Calculated properties

- clean m-ZrO$_2$($\bar{1}$11), surface Zr atom (bonded to 6 O and H; 0.8 Å below the adsorbate-free surface's top heavy atom; one of 2 alike) beside reacted trisilylamine (split into SiH3 (on O) and H6NSi2 (on Zr)), adsorbate coverage of 0.75 per nm²: r²SCAN on r²SCAN+rVV10 geometries (remark: other products may be lower) Bader charge on Zr in the ground state 2.62 e, Q$_{Bader}$ of Zr (final state, incl. core-hole charge) 2.66 e, peak-to-peak variation of the initial-state zirconium 3d5/2 shift among like atoms 0.31 eV